{"formula": "Fr2AsOF5", "sg": "I4mm", "xc": "DFT-r2SCAN", "Pugh's ratio B/G": 3.05, "longitudinal wave velocity [km/s]": 2.18, "transverse elastic wave velocity vt [km/s]": 1.04, "Debye sound velocity vD [km/s]": 1.17, "characteristic Debye temperature Θ [K]": 125, "amorphous limit of the lattice thermal conductivity [W/mK]": 0.30}
{"formula": "monoclinic KBCF₆", "sg": "P2₁/c, no. 14", "xc": "DFT-r2SCAN", "Pugh's ratio B/G": 2.28, "longitudinal wave velocity [km/s]": 3.46, "transverse elastic wave velocity vt [km/s]": 1.82, "Debye sound velocity vD [km/s]": 2.04, "characteristic Debye temperature Θ [K]": 257, "amorphous limit of the lattice thermal conductivity [W/mK]": 0.71}
{"formula": "monoclinic CsNa₂Cl₃·2H₂O", "sg": "C2/c, no. 15", "xc": "DFT-r2SCAN", "Pugh's ratio B/G": 1.98, "longitudinal wave velocity [km/s]": 3.73, "transverse elastic wave velocity vt [km/s]": 2.05, "Debye sound velocity vD [km/s]": 2.28, "characteristic Debye temperature Θ [K]": 262, "amorphous limit of the lattice thermal conductivity [W/mK]": 0.65}
{"formula": "tetragonal BaCu₃Si", "sg": "P4/nmm, no. 129", "xc": "DFT-r2SCAN", "remark": "metallic, and in good metals electrons carry most of the heat", "Pugh's ratio B/G": 2.43, "longitudinal wave velocity [km/s]": 4.08, "transverse elastic wave velocity vt [km/s]": 2.10, "Debye sound velocity vD [km/s]": 2.36, "characteristic Debye temperature Θ [K]": 263, "amorphous limit of the lattice thermal conductivity [W/mK]": 0.65}
{"formula": "BaCaGa4O8", "sg": "P-31m", "xc": "DFT-r2SCAN", "Pugh's ratio B/G": 2.24, "longitudinal wave velocity [km/s]": 5.88, "transverse elastic wave velocity vt [km/s]": 3.11, "Debye sound velocity vD [km/s]": 3.48, "characteristic Debye temperature Θ [K]": 433, "amorphous limit of the lattice thermal conductivity [W/mK]": 1.2}
{"formula": "tetragonal CoSb₂O₄", "sg": "P4₂/m, no. 84", "xc": "r2SCAN+U", "Pugh's ratio B/G": 3.03, "longitudinal wave velocity [km/s]": 3.87, "transverse elastic wave velocity vt [km/s]": 1.85, "Debye sound velocity vD [km/s]": 2.08, "characteristic Debye temperature Θ [K]": 249, "amorphous limit of the lattice thermal conductivity [W/mK]": 0.68}
{"formula": "trigonal HfTa₃Cr₈", "sg": "P3m1, no. 156", "xc": "DFT-r2SCAN", "remark": "metallic, and in good metals electrons carry most of the heat", "Pugh's ratio B/G": 3.03, "longitudinal wave velocity [km/s]": 5.58, "transverse elastic wave velocity vt [km/s]": 2.67, "Debye sound velocity vD [km/s]": 3.00, "characteristic Debye temperature Θ [K]": 372, "amorphous limit of the lattice thermal conductivity [W/mK]": 1.1}
{"formula": "monoclinic Sc₂HfZr₆", "sg": "C2/m, no. 12", "xc": "DFT-r2SCAN", "remark": "metallic, and in good metals electrons carry most of the heat", "Pugh's ratio B/G": 2.00, "longitudinal wave velocity [km/s]": 4.70, "transverse elastic wave velocity vt [km/s]": 2.57, "Debye sound velocity vD [km/s]": 2.87, "characteristic Debye temperature Θ [K]": 298, "amorphous limit of the lattice thermal conductivity [W/mK]": 0.67}
{"formula": "MgPd3In2", "sg": "P-3m1", "xc": "DFT-r2SCAN", "remark": "metallic, and in good metals electrons carry most of the heat", "Pugh's ratio B/G": 3.32, "longitudinal wave velocity [km/s]": 4.33, "transverse elastic wave velocity vt [km/s]": 2.01, "Debye sound velocity vD [km/s]": 2.26, "characteristic Debye temperature Θ [K]": 262, "amorphous limit of the lattice thermal conductivity [W/mK]": 0.71}
{"formula": "Ir4PdAl5", "sg": "P4/mmm", "xc": "DFT-r2SCAN", "remark": "metallic, and in good metals electrons carry most of the heat", "Pugh's ratio B/G": 1.95, "longitudinal wave velocity [km/s]": 5.60, "transverse elastic wave velocity vt [km/s]": 3.09, "Debye sound velocity vD [km/s]": 3.44, "characteristic Debye temperature Θ [K]": 429, "amorphous limit of the lattice thermal conductivity [W/mK]": 1.1}
{"formula": "triclinic CdSn₂F₆·6H₂O", "sg": "P1̄, no. 2", "xc": "r2SCAN+rVV10", "Pugh's ratio B/G": 2.98, "longitudinal wave velocity [km/s]": 2.70, "transverse elastic wave velocity vt [km/s]": 1.30, "Debye sound velocity vD [km/s]": 1.46, "characteristic Debye temperature Θ [K]": 196, "amorphous limit of the lattice thermal conductivity [W/mK]": 0.60}
{"formula": "tetragonal Ba₂IrPdN", "sg": "P4/mmm, no. 123", "xc": "r2SCAN+rVV10", "remark": "metallic, and in good metals electrons carry most of the heat", "Pugh's ratio B/G": 2.26, "longitudinal wave velocity [km/s]": 3.82, "transverse elastic wave velocity vt [km/s]": 2.02, "Debye sound velocity vD [km/s]": 2.26, "characteristic Debye temperature Θ [K]": 232, "amorphous limit of the lattice thermal conductivity [W/mK]": 0.52}
{"formula": "K2Mn(SO4)F3", "sg": "P21/c", "xc": "r2SCAN+U", "Pugh's ratio B/G": 2.44, "longitudinal wave velocity [km/s]": 4.21, "transverse elastic wave velocity vt [km/s]": 2.17, "Debye sound velocity vD [km/s]": 2.43, "characteristic Debye temperature Θ [K]": 293, "amorphous limit of the lattice thermal conductivity [W/mK]": 0.78}
{"formula": "orthorhombic MgNi₂Bi₄", "sg": "Cmcm, no. 63", "xc": "r2SCAN+rVV10", "remark": "metallic, and in good metals electrons carry most of the heat", "Pugh's ratio B/G": 2.07, "longitudinal wave velocity [km/s]": 2.68, "transverse elastic wave velocity vt [km/s]": 1.45, "Debye sound velocity vD [km/s]": 1.62, "characteristic Debye temperature Θ [K]": 167, "amorphous limit of the lattice thermal conductivity [W/mK]": 0.37}
{"formula": "Sc3Cu3Sb4", "sg": "I-43d", "xc": "DFT-r2SCAN", "Pugh's ratio B/G": 1.83, "longitudinal wave velocity [km/s]": 4.71, "transverse elastic wave velocity vt [km/s]": 2.65, "Debye sound velocity vD [km/s]": 2.95, "characteristic Debye temperature Θ [K]": 323, "amorphous limit of the lattice thermal conductivity [W/mK]": 0.76}
{"formula": "triclinic lithium vanadyl phosphate", "sg": "P1̄, no. 2", "xc": "r2SCAN+U", "Pugh's ratio B/G": 1.73, "longitudinal wave velocity [km/s]": 6.96, "transverse elastic wave velocity vt [km/s]": 3.98, "Debye sound velocity vD [km/s]": 4.42, "characteristic Debye temperature Θ [K]": 599, "amorphous limit of the lattice thermal conductivity [W/mK]": 1.7}
{"formula": "orthorhombic CsErZnTe₃", "sg": "Cmcm, no. 63", "xc": "r2SCAN+rVV10", "Pugh's ratio B/G": 1.53, "longitudinal wave velocity [km/s]": 2.74, "transverse elastic wave velocity vt [km/s]": 1.62, "Debye sound velocity vD [km/s]": 1.79, "characteristic Debye temperature Θ [K]": 163, "amorphous limit of the lattice thermal conductivity [W/mK]": 0.31}
{"formula": "tetragonal CaNiCuGe₂", "sg": "I4̄m2, no. 119", "xc": "DFT-r2SCAN", "remark": "metallic, and in good metals electrons carry most of the heat", "Pugh's ratio B/G": 2.17, "longitudinal wave velocity [km/s]": 4.99, "transverse elastic wave velocity vt [km/s]": 2.67, "Debye sound velocity vD [km/s]": 2.98, "characteristic Debye temperature Θ [K]": 347, "amorphous limit of the lattice thermal conductivity [W/mK]": 0.88}
{"formula": "tetragonal RuPdPt₄", "sg": "P4/mmm, no. 123", "xc": "DFT-r2SCAN", "remark": "metallic, and in good metals electrons carry most of the heat", "Pugh's ratio B/G": 2.83, "longitudinal wave velocity [km/s]": 4.61, "transverse elastic wave velocity vt [km/s]": 2.26, "Debye sound velocity vD [km/s]": 2.54, "characteristic Debye temperature Θ [K]": 307, "amorphous limit of the lattice thermal conductivity [W/mK]": 0.84}
{"formula": "ZrTi", "sg": "Amm2", "xc": "DFT-r2SCAN", "remark": "metallic, and in good metals electrons carry most of the heat", "Pugh's ratio B/G": 2.40, "longitudinal wave velocity [km/s]": 5.31, "transverse elastic wave velocity vt [km/s]": 2.74, "Debye sound velocity vD [km/s]": 3.07, "characteristic Debye temperature Θ [K]": 335, "amorphous limit of the lattice thermal conductivity [W/mK]": 0.80}
{"formula": "NiIr2Ga3", "sg": "P4/mmm", "xc": "DFT-r2SCAN", "remark": "metallic, and in good metals electrons carry most of the heat", "Pugh's ratio B/G": 3.23, "longitudinal wave velocity [km/s]": 4.76, "transverse elastic wave velocity vt [km/s]": 2.23, "Debye sound velocity vD [km/s]": 2.51, "characteristic Debye temperature Θ [K]": 316, "amorphous limit of the lattice thermal conductivity [W/mK]": 0.92}
{"formula": "Hg(ClO3)(OH)", "sg": "Pbcm", "xc": "r2SCAN+rVV10", "Pugh's ratio B/G": 4.23, "longitudinal wave velocity [km/s]": 3.04, "transverse elastic wave velocity vt [km/s]": 1.29, "Debye sound velocity vD [km/s]": 1.46, "characteristic Debye temperature Θ [K]": 183, "amorphous limit of the lattice thermal conductivity [W/mK]": 0.55}
{"formula": "monoclinic Ca₂Zr₃O₈", "sg": "C2/m, no. 12", "xc": "DFT-r2SCAN", "Pugh's ratio B/G": 2.35, "longitudinal wave velocity [km/s]": 6.67, "transverse elastic wave velocity vt [km/s]": 3.47, "Debye sound velocity vD [km/s]": 3.89, "characteristic Debye temperature Θ [K]": 477, "amorphous limit of the lattice thermal conductivity [W/mK]": 1.3}
{"formula": "monoclinic C₅H₆NO₇V₃", "sg": "P2₁, no. 4", "xc": "r2SCAN+rVV10", "Pugh's ratio B/G": 2.18, "longitudinal wave velocity [km/s]": 4.14, "transverse elastic wave velocity vt [km/s]": 2.21, "Debye sound velocity vD [km/s]": 2.47, "characteristic Debye temperature Θ [K]": 330, "amorphous limit of the lattice thermal conductivity [W/mK]": 0.96}
{"formula": "CeIrIn5", "sg": "P4/mmm", "xc": "DFT-r2SCAN", "remark": "metallic, and in good metals electrons carry most of the heat", "Pugh's ratio B/G": 1.71, "longitudinal wave velocity [km/s]": 3.92, "transverse elastic wave velocity vt [km/s]": 2.25, "Debye sound velocity vD [km/s]": 2.50, "characteristic Debye temperature Θ [K]": 259, "amorphous limit of the lattice thermal conductivity [W/mK]": 0.57}
{"formula": "tetragonal ZrNi₄Al₈", "sg": "I4/mmm, no. 139", "xc": "DFT-r2SCAN", "remark": "metallic, and in good metals electrons carry most of the heat", "Pugh's ratio B/G": 1.55, "longitudinal wave velocity [km/s]": 7.37, "transverse elastic wave velocity vt [km/s]": 4.34, "Debye sound velocity vD [km/s]": 4.81, "characteristic Debye temperature Θ [K]": 598, "amorphous limit of the lattice thermal conductivity [W/mK]": 1.6}
{"formula": "monoclinic BiZnVO₅", "sg": "P2₁/c, no. 14", "xc": "DFT-r2SCAN", "Pugh's ratio B/G": 2.15, "longitudinal wave velocity [km/s]": 4.43, "transverse elastic wave velocity vt [km/s]": 2.37, "Debye sound velocity vD [km/s]": 2.65, "characteristic Debye temperature Θ [K]": 328, "amorphous limit of the lattice thermal conductivity [W/mK]": 0.88}
{"formula": "orthorhombic potassium tetrathiomolybdate", "sg": "Pnma, no. 62", "xc": "r2SCAN+rVV10", "Pugh's ratio B/G": 1.93, "longitudinal wave velocity [km/s]": 3.62, "transverse elastic wave velocity vt [km/s]": 2.00, "Debye sound velocity vD [km/s]": 2.23, "characteristic Debye temperature Θ [K]": 220, "amorphous limit of the lattice thermal conductivity [W/mK]": 0.47}
{"formula": "tetragonal Ti₂MnNiPt₂Ga₂", "sg": "P4̄m2, no. 115", "xc": "DFT-r2SCAN", "remark": "metallic, and in good metals electrons carry most of the heat", "Pugh's ratio B/G": 3.04, "longitudinal wave velocity [km/s]": 4.56, "transverse elastic wave velocity vt [km/s]": 2.18, "Debye sound velocity vD [km/s]": 2.45, "characteristic Debye temperature Θ [K]": 301, "amorphous limit of the lattice thermal conductivity [W/mK]": 0.84}
{"formula": "orthorhombic La₂(CN₂)NCl", "sg": "Cmmm, no. 65", "xc": "DFT-r2SCAN", "Pugh's ratio B/G": 2.94, "longitudinal wave velocity [km/s]": 4.86, "transverse elastic wave velocity vt [km/s]": 2.35, "Debye sound velocity vD [km/s]": 2.64, "characteristic Debye temperature Θ [K]": 299, "amorphous limit of the lattice thermal conductivity [W/mK]": 0.77}
{"formula": "Zr3RhS", "sg": "Cmcm", "xc": "DFT-r2SCAN", "remark": "metallic, and in good metals electrons carry most of the heat", "Pugh's ratio B/G": 2.19, "longitudinal wave velocity [km/s]": 5.66, "transverse elastic wave velocity vt [km/s]": 3.01, "Debye sound velocity vD [km/s]": 3.37, "characteristic Debye temperature Θ [K]": 372, "amorphous limit of the lattice thermal conductivity [W/mK]": 0.89}
{"formula": "hexagonal Sc₆CoGa₂", "sg": "P6̄2m, no. 189", "xc": "DFT-r2SCAN", "remark": "metallic, and in good metals electrons carry most of the heat", "Pugh's ratio B/G": 1.99, "longitudinal wave velocity [km/s]": 5.49, "transverse elastic wave velocity vt [km/s]": 3.01, "Debye sound velocity vD [km/s]": 3.36, "characteristic Debye temperature Θ [K]": 366, "amorphous limit of the lattice thermal conductivity [W/mK]": 0.86}